First-principles data

| compound | space group | method | highest value of the Brillouin figure n⁷p²/(ρv) [10⁻⁹ m² s/kg] | orientation-averaged dn/dp [10⁻³ per GPa] | maximum stress-optic coefficient [per TPa] | maximum acousto-optic figure of merit M_2 for longitudinal waves [10⁻¹⁵ s³/kg] |
|---|---|---|---|---|---|---|
| BiAgLi2Se3 | P-1 | r2SCAN+rVV10 | 1536.9 | 12.62 | 50.04 | 29.8 |
| BiLi5Se4 | Immm | r2SCAN+rVV10 | 2464.9 | 20.18 | 37.82 | 35.1 |
| hexagonal LaBr3 | - | r2SCAN+rVV10 | 356.4 | 23.85 | 8.37 | 24.1 |
| Ba2NF | R-3m | r2SCAN+rVV10 | 944 | 10.08 | 34.46 | 36.63 |
| CaRbSb | P4/nmm | r2SCAN+rVV10 | 96.8 | 2.24 | 26.2 | 8.22 |
| Sr6N3HI2 | P-3m1 | r2SCAN+rVV10 | 276.9 | 11.46 | 6.45 | 10.2 |
| LaTaO4 | Pbcm | r2SCAN+rVV10 | 461.9 | 2.65 | 12.03 | 18.8 |
| Pb2GeCl6 | P2_12_12_1 | r2SCAN+rVV10 | 1020 | 46.14 | 24.69 | 96.93 |